First-principles data

Zr-Ni-Rh-Zn compound Zr<sub>3</sub>Ni<sub>2</sub>RhZn<sub>3</sub> (P-62m) by r²SCAN → ħω_p (intraband, unscreened) 3.40 eV, lowest of the three principal unscreened plasma energies 3.22 eV, position of the lowest plasmon resonance 14.69 eV, percentage of solar radiation absorbed by an opaque slab 43 %, luminous transmittance of a 10 nm thick film 18 %, hyperbolic bandwidth 0.00 eV
TiPd4In3 (P4/mmm) by r²SCAN → closest Pd–In contact distance 2.75 angstrom, closest Ti–Pd contact distance 2.75 angstrom
Zn-In-Ga compound Zn<sub>6</sub>InGa<sub>2</sub> (P4/mmm) by r²SCAN → G 15.2 GPa, Young's modulus (Y) 42.5 GPa, Poisson ratio (ν) 0.40, crystal density 7.11 g cm⁻³, bulk modulus 68.9 GPa, Ranganathan–Ostoja-Starzewski anisotropy index 3.0
Sr-Ni-Ag compound Sr<sub>2</sub>NiAg (Amm2) by r²SCAN → ħω_p (intraband, unscreened) 3.57 eV, lowest of the three principal unscreened plasma energies 2.74 eV, position of the lowest plasmon resonance 5.06 eV, plasmonic quality factor −ε<sub>1</sub>/ε<sub>2</sub> at 633 nm 0.31, percentage of solar radiation absorbed by an opaque slab 44 %, luminous transmittance of a 10 nm thick film 34 %
BaLiB<sub>3</sub>S<sub>6</sub> (Cc) by r²SCAN → m<sub>e</sub>* along b 1.7 mₑ, effective mass of electrons normal to the (100) plane 2.3 mₑ, electron m* (∥ c) 4.3 mₑ
Sc<sub>4</sub>Sb<sub>2</sub>AsSe (P2/m) by r²SCAN → R(450 nm) 41 %, R(550 nm) 38 %, R(633 nm) 37 %, R(650 nm) 38 %
CeNF (P4/nmm) by r²SCAN → per-atom electron population of the occupied F(2p) states 5.5, occupied F 2p band centre relative to the VBM -5.07 eV
Sr-Y-Ir compound SrY<sub>2</sub>Ir<sub>2</sub> (I4/mmm) by r²SCAN → R(450 nm) 41 %, R(550 nm) 47 %, R(633 nm) 50 %, R(650 nm) 50 %
Ir2TbGe2 (P4/nmm) by r²SCAN → hyperbolic bandwidth 0.00 eV, mean imaginary dielectric constant ε₂ due to interband transitions at wavelengths of 800 to 2500 nm 32
Ti-Ni-Pt compound TiNiPt<sub>2</sub> (P4/mmm) by r²SCAN → imaginary part of the interband dielectric function at 0.5 eV 15, imaginary part of the interband dielectric function at 0.75 eV 19, imaginary part of the interband dielectric function at 1 eV 39, imaginary part of the interband dielectric function at 1.25 eV 38, imaginary part of the interband dielectric function at 1.5 eV 36, imaginary part of the interband dielectric function at 2 eV 42
Ni2In3 (P-3m1) by r²SCAN → resistivity–mean free path product along the worst axis 20.2 ×10⁻¹⁶ Ω m²
sodium indium sulfide (Na<sub>5</sub>InS<sub>4</sub>) (P2<sub>1</sub>/m) by r²SCAN → mean Bader effective charge Q<sub>B</sub> of Na 0.85 e, mean Bader effective charge Q<sub>B</sub> of In 1.27 e, mean Bader effective charge Q<sub>B</sub> of S -1.38 e
Hf-Ru-Zn compound Hf<sub>5</sub>Ru<sub>4</sub>Zn (P4/mmm) by r²SCAN → wavelength of the dip in R(λ) 420 nm, reflectance R(λ<sub>dip</sub>) 45 %
GaBaSbO<sub>5</sub> (C2/c) by r²SCAN → crystal density 5.95 g cm⁻³
Sn<sub>2</sub>InRh<sub>2</sub>NiLa<sub>3</sub> (Amm2) by r²SCAN → formation energy -0.81 eV per atom
Y-Ni-Zn compound Y<sub>6</sub>NiZn<sub>5</sub> (Cmmm) by r²SCAN → L* value 74, CIELAB a* -1, b* coordinate in CIELAB colour space 1, CIELAB chroma C* 2